Formula & Symmetry & Theory & Formation energy [eV per atom] \\
\hline
hexagonal MoAsBr & P-6m2 & rev-vdW-DF2 & -0.1 \\